intermetallic CsLaAu$_4$ in P6/mmm, No. 191 by DFT-r2SCAN => mass per unit volume 9.94 g/cm3, energy above the convex hull of competing phases -7 meV per atom, cohesive energy E$_c$ 3.70 eV atom⁻¹, density of states at the Fermi level 0.28 per eV per atom
Ge1 Lu1 O6 Sb1 in P312, No. 149 by DFT-r2SCAN => mass per unit volume 7.28 g/cm3, energy above the convex hull of competing phases -4 meV per atom, cohesive energy E$_c$ 5.43 eV atom⁻¹
γ-sodium metaaluminate by DFT-r2SCAN => mass per unit volume 2.74 g/cm3, energy above the convex hull of competing phases -103 meV per atom, cohesive energy E$_c$ 5.40 eV atom⁻¹; vs lab value: NaAlO2 (β, Pna21): density = 2.693 g/cm³
Y$_2$Ni$_2$I (yttrium nickel iodide) in P6$_3$/mmc, No. 194 by DFT-r2SCAN => mass per unit volume 6.05 g/cm3, energy above the convex hull of competing phases 12 meV per atom, cohesive energy E$_c$ 4.48 eV atom⁻¹, density of states at the Fermi level 0.82 per eV per atom
β-lithium orthotantalate in C2/c, No. 15 by r2SCAN+rVV10 => mass per unit volume 6.00 g/cm3, energy above the convex hull of competing phases -29 meV per atom, cohesive energy E$_c$ 5.82 eV atom⁻¹
O4 Rh1 Sb1 in I4$_1$md, No. 109 by r2SCAN+rVV10 => mass per unit volume 7.20 g/cm3, energy above the convex hull of competing phases -43 meV per atom, cohesive energy E$_c$ 4.70 eV atom⁻¹
thallous sulfide (Tl$_2$S) in P-3m1, No. 164 by HSE06+D3 => mass per unit volume 8.43 g/cm3, energy above the convex hull of competing phases 18 meV per atom; vs lab value: Tl2S (carlinite, R-3): density = 8.39 g/cm³ (single crystal)
PdAs2 in Pa-3 by DFT-r2SCAN => mass per unit volume 7.77 g/cm3, energy above the convex hull of competing phases -102 meV per atom, cohesive energy E$_c$ 3.63 eV atom⁻¹, density of states at the Fermi level 0.15 per eV per atom; vs lab value: density = 7.93 g/cm³ (pyrite, single crystal, calculated from the measured unit cell)
Ru2GaGe in Fm-3m by DFT-r2SCAN => mass per unit volume 10.60 g/cm3, energy above the convex hull of competing phases 1 meV per atom, cohesive energy E$_c$ 5.12 eV atom⁻¹, density of states at the Fermi level 0.46 per eV per atom
Al1 In1 O6 Te1 in P312, No. 149 by DFT-r2SCAN => mass per unit volume 6.10 g/cm3, energy above the convex hull of competing phases 13 meV per atom, cohesive energy E$_c$ 4.78 eV atom⁻¹
LiMg2AlO4 in Cmmm by DFT-r2SCAN => mass per unit volume 3.50 g/cm3, energy above the convex hull of competing phases 11 meV per atom, cohesive energy E$_c$ 5.45 eV atom⁻¹
Ni$_3$Pb$_2$As$_2$ (nickel lead arsenide) in P-3m1, No. 164 by DFT-r2SCAN => mass per unit volume 9.57 g/cm3, cohesive energy E$_c$ 3.77 eV atom⁻¹, density of states at the Fermi level 0.382 per eV per atom